Computed values

At the DFT-HSE06 level, Bi$_{5}$AsSe$_{3}$Te$_{3}$ [No. 156] (biaxially strained by +2% in the (0001) plane) (remark: doubtful: the k-points may have missed a band edge, or a crossing of bands) shows a theoretical band gap of 0.36 eV.
At the rSCAN level, ordered Ga$_{0.5}$Al$_{0.5}$Sb [No. 156] shows a theoretical band gap of 0.53 eV.
According to DFT-r2SCAN, MnFeP$_{2}$ [No. 31] has a theoretical band gap of 0.00 eV.
According to WC, SrMgS$_{2}$ [No. 166] has a theoretical band gap of 2.52 eV.